Computed values

Formula & Symmetry & Case & Theory & Result \\
\hline
La2Pd2GaAs & P-6m2 & - & GGA-PBEsol & density of electronic states g(E) within roughly 0.2 eV on either side of the Fermi level 0.779 states/eV per atom; G$_{H}$ 21.92 GPa; VRH Young's modulus 60.86 GPa; C$_{11}$ 157.7 GPa; C$_{12}$ 100.4 GPa; C$_{13}$ 65.92 GPa \\
Ti$_{3}$HfC$_{3}$N & Amm2 & - & HSE06 hybrid DFT & density of electronic states g(E) within roughly 0.2 eV on either side of the Fermi level 0.163 states/eV per atom \\
TiAg$_{3}$ intermetallic & P6$_{3}$/mmc & - & HSE03 & density of electronic states g(E) within roughly 0.2 eV on either side of the Fermi level 0.493 states/eV per atom; spin polarisation in the vicinity of the Fermi level 16.90 %; maximum site-projected spin moment 1.534 μ_B \\
Sc3ZrAs2 & P-4m2 & on the lattice of Sc3ZrSb2 & DFT-LDA & density of electronic states g(E) within roughly 0.2 eV on either side of the Fermi level 0.891 states/eV per atom \\
ScZr$_{4}$ intermetallic & I4/m & - & DFT-LDA & density of electronic states g(E) within roughly 0.2 eV on either side of the Fermi level 1.373 states/eV per atom \\
LaCo$_{5}$Al$_{2}$ intermetallic & I4/mmm & - & PBEsol+SOC & density of electronic states g(E) within roughly 0.2 eV on either side of the Fermi level 1.057 states/eV per atom; maximum site-projected spin moment 1.256 μ_B; maximum absolute m$_{orb}$ over all atomic sites 0.081 μ_B \\
Sc3Ru2Ni & Cmmm & - & r2SCAN+rVV10 & density of electronic states g(E) within roughly 0.2 eV on either side of the Fermi level 0.438 states/eV per atom \\
YZn2Ge & P4/mmm & +2.4% biaxial strain in the (001) plane, other dimensions held & GGA-PBEsol & density of electronic states g(E) within roughly 0.2 eV on either side of the Fermi level 0.305 states/eV per atom; mean Fermi velocity ⟨v$_{F}$⟩ 8.732 10⁵ m/s; total energy per atom referenced to zero strain 13.35 meV/atom; average in-plane stress (σ$_{xx}$ + σ$_{yy}$)/2 (tensile > 0) 4.676 GPa \\